DFT results

crystal; symmetry; system; functional; remark; result
Ba2Fe2OSe2F2(100) surface; I4/mmm; 4.1 Å film; r2SCAN; -; largest spin moment on one atom 3.382 μB
W2Se3Te; P2/m; 2D form, 2 layers; HSE06+D3(BJ); -; calculated band gap 1.6 eV
TaPd2; Immm; -; PET-MAD-S 1.6 (machine-learned potential); -; energy of formation -0.4 eV/atom
VNbO4; Pmma; hafnium at the vanadium position (Hf_V), 1 in 4; PBEsol; doubtful: the moment doesn't fit the electron count, so bands are partly filled on this k-mesh; "density of states within about 0.4 eV of the Fermi level 0.363 states/eV per atom; spin polarisation near the Fermi level 42.88 %; net spin moment of the cell 6.488 μB; largest spin moment on one atom 1.290 μB"
CdZn2SeTe2(100) surface; I-4m2; 6.4 Å film; PBEsol; -; electron affinity 3.9 eV
Eu2CN2Cl2(100) surface; C2/m; 9.4 Å film; r2SCAN; -; net moment 2.0 μB/atom
CoCl3; C2/m; tin at the cobalt position (SnCo), 1 in 8; r2SCAN; doubtful: it includes the strain energy of another functional's geometry; substitution energy 0.9 eV
SrAgCu2Sb2; P-3m1; potassium at the strontium position (KSr), 1 in 4; HSE06; -; density of states within about 0.4 eV of the Fermi level 0.339 states/eV per atom
Zr5AlSn3; P6_3/mcm; neutral native tin interstitial (Sn_i), 36-atom cell; SG4; -; density of states within about 0.4 eV of the Fermi level 0.605 states/eV per atom
Ti2Mo2S5Te3; P3m1; neutral vacancy on the tellurium sublattice (VTe) (site 3 of 3), 36-atom cell, from the pure elements; LDA; doubtful: it includes the strain energy of another functional's geometry; defect formation energy 2.5 eV
Sc2Ru3In(100) surface; Cmmm; 6.6 Å film; HSE06; -; calculated band gap 0.0 eV
L21 ScAu2Al(110) surface; -; 11.5 Å film; r2SCAN; -; "mean distance to the nearest neighbour 2.777 Å; distance between the film's outermost nuclei 9.465 Å; shortest distance between two atoms 2.741 Å"
V2Al3; -; (100) surface slab, about 9 Å thick ({310} on the underlying cubic axes); HSE06; -; density of states within about 0.2 eV of the Fermi level 0.478 states/eV per atom
Hf3TiNbN5; R3m; neutral vacancy on the niobium sublattice (VNb), 40-atom cell, from the pure elements; r2SCAN+D3(BJ); doubtful; defect formation energy 1.0 eV
Ir3Cu2; R-3m; Mn substituting for Ir (next to 6 Cu and 6 Ir), 1 in 21; PBEsol; -; "lattice constant a 2.670 Å; lattice constant c 31.96 Å; mean distance from the doped site to its 12 nearest neighbours 2.633 Å; change in volume per atom -0.270 %"
Pd3InSn; C2/m; -; SevenNet-0 (machine-learned potential); without LO-TO splitting; top optical phonon 179 cm-1
HfZrCu3; Cmcm; -; HSE06; -; calculated band gap 0.0 eV
BaPt2Ga2; I4/mmm; neutral Ba interstitial, 25-atom cell; OFR2; -; density of states within about 0.4 eV of the Fermi level 0.441 states/eV per atom
Zn5HgS6; P1; -; r2SCAN+D3(BJ); -; "transverse speed of sound in a polycrystal 2.623 km/s; elastic Debye temperature 331.1 K"
delafossite CuGaO2(10-10) surface; -; 6.9 Å film; vdW-DF2; doubtful: it includes the strain energy of another functional's geometry; surface energy 1.5 J/m2
NiCu5; Amm2; (010) surface, 3.8 Å film; r2SCAN; -; "mean distance to the nearest neighbour 2.410 Å; distance between the film's outermost nuclei 2.421 Å; shortest distance between two atoms 2.244 Å"
TiFeP; P-62m; -; PBEsol+DMFT; -; "largest lasting moment of a d shell in the paramagnet 0.361 μB; largest instantaneous moment of a d shell 1.727 μB; mass enhancement of the quasiparticles 1.379"
MgHg2Zn2Se5; I-4m2; copper at the zinc position (CuZn), 1 in 10; MACE-MPA-0 (machine-learned potential); -; substitution energy 1.1 eV
Fe4Ni5(010) surface; Immm; 13.2 Å film; PBEsol; doubtful: a label or description may not fit the structure that was computed; work function 4.3 eV